Simulation summary

According to r2SCAN+rVV10, the initially bare amorphous HfO<sub>2</sub> surface at an adsorbed HF coverage of 10.0 nm⁻² (surface area of 1.20 nm² per cell) (remark: a rebuilt layer, which a real surface needn't reach; one patch of a glass that a learned potential made) has a ⟨q<sub>Bader</sub>⟩, added F, CN_Hf = 1 of -0.75 e and a d(F-Hf), mean for added F bonded to 1 Hf of 2.012 angstrom.

At the r2SCAN+rVV10 level, initially bare Si(100), with buckled dimers (p(2×2)), after adsorbing 5.1 HBr per nm² (1.18 nm² cell) (remark: a rebuilt layer, which a real surface needn't reach) shows a ⟨q<sub>Bader</sub>⟩, added Br, CN_Si = 1 of -0.68 e and a d(Br-Si), mean for added Br bonded to 1 Si of 2.231 angstrom.